Within HISS, interstitial O near the interface of amorphous Hf0.5Zr0.5O2 on amorphous SiO2 (5.8 Å into the amorphous Hf0.5Zr0.5O2 from interface 2, bonded to 2 O at charge +2, bonded to 1 Hf + 2 Zr at charge -2) (remark: one site in one model; a metastable level in HSE06; the defect moves or rebonds away from this site; not converged with the cell's size; its depth differs with its charge; the same calculation in HSE06 missed its lab check) is found to have an Et − Ev (-1/-2), a-Hf0.5Zr0.5O2 of 1.68 eV.